DFT-r2SCAN run on Cu2 Pa1 Sn1 (No. 194) finished: real permittivity ε′ at 633 nm = 1.5, imaginary part of the relative permittivity at 633 nm = 22
DFT-r2SCAN run on ScTi4S8 (R-3m) finished: real permittivity ε′ at 633 nm = 7.2, imaginary part of the relative permittivity at 633 nm = 12
DFT-r2SCAN run on Au2 N1 O1 Sc6 (No. 225) finished: real permittivity ε′ at 633 nm = 5.8, imaginary part of the relative permittivity at 633 nm = 20
DFT-r2SCAN run on Ge4 Ni1 Y2 (No. 38) finished: real permittivity ε′ at 633 nm = 5.3, imaginary part of the relative permittivity at 633 nm = 20
DFT-r2SCAN run on Sc2MgP2 (P4/mbm) finished: real permittivity ε′ at 633 nm = 5.8, imaginary part of the relative permittivity at 633 nm = 20
DFT-r2SCAN run on Gd3NiSi2 (Pnma) finished: real permittivity ε′ at 633 nm = 4.4, imaginary part of the relative permittivity at 633 nm = 17
DFT-r2SCAN run on BaPd5Ga3 (Cmcm) finished: real permittivity ε′ at 633 nm = -6.3, imaginary part of the relative permittivity at 633 nm = 16
DFT-r2SCAN run on Au4 Ba1 Sr2 (No. 122) finished: real permittivity ε′ at 633 nm = 0.93, imaginary part of the relative permittivity at 633 nm = 4.0
DFT-r2SCAN run on Ca3 Cu1 Pt8 (No. 160) finished: real permittivity ε′ at 633 nm = -7.1, imaginary part of the relative permittivity at 633 nm = 17
DFT-r2SCAN run on ordered Ta0.5Nb0.5O2 (No. 13) finished: real permittivity ε′ at 633 nm = 2.6, imaginary part of the relative permittivity at 633 nm = 8.0
DFT-r2SCAN run on Ge2 Ir1 Y1 (No. 71) finished: real permittivity ε′ at 633 nm = 8.2, imaginary part of the relative permittivity at 633 nm = 14
DFT-r2SCAN run on As2 Pd7 Te1 (No. 139) finished: real permittivity ε′ at 633 nm = -4.4, imaginary part of the relative permittivity at 633 nm = 14
DFT-r2SCAN run on Ag2 Ca2 Cu15 (No. 166) finished: real permittivity ε′ at 633 nm = -11, imaginary part of the relative permittivity at 633 nm = 8.0
DFT-r2SCAN run on tetragonal MnFeAs (P4/nmm) finished: real permittivity ε′ at 633 nm = 3.6, imaginary part of the relative permittivity at 633 nm = 22
DFT-r2SCAN run on Hf2 Ir3 Si1 (No. 166) finished: real permittivity ε′ at 633 nm = -0.54, imaginary part of the relative permittivity at 633 nm = 19
DFT-r2SCAN run on PrNi5 (P6/mmm) finished: real permittivity ε′ at 633 nm = -7.4, imaginary part of the relative permittivity at 633 nm = 25